DFT results

When Li<sub>2</sub>GeS<sub>3</sub> (Cmc2<sub>1</sub>) (temperature: 300) is calculated with Boltzmann equation in r2SCAN, the average κ<sub>L</sub> at 300 K (BTE, r2SCAN) is 8.54 W/(m K).
When La<sub>2</sub>ThO<sub>4</sub>I<sub>2</sub> (I4/mmm) (temperature: 300) is calculated with Boltzmann equation in r2SCAN+D4, the average κ<sub>L</sub> at 300 K (BTE, r2SCAN) is 5.88 W/(m K).
We ran Boltzmann equation in r2SCAN+D4 on LuSCl (Pmmn) (temperature: 300) and found that its average κ<sub>L</sub> at 300 K (BTE, r2SCAN) is 6.76 W/(m K), its lowest directional κ<sub>L</sub> at 300 K (r2SCAN, phonon BTE) is 0.82 W/(m K), its lattice thermal conductivity anisotropy ratio κ<sub>max</sub>/κ<sub>min</sub> at 300 K (BTE, r2SCAN) is 13.71, its average frequency-normalised phonon linewidth at 300 K (Boltzmann transport, r2SCAN) is 1.4 % and its off-diagonal share of the lattice thermal conductivity at 300 K from r2SCAN Boltzmann transport is 1 %.
When Pb<sub>2</sub>UO<sub>5</sub> (C2/c) (temperature: 300) is calculated with Boltzmann equation in r2SCAN, the average κ<sub>L</sub> at 300 K (BTE, r2SCAN) is 1.47 W/(m K).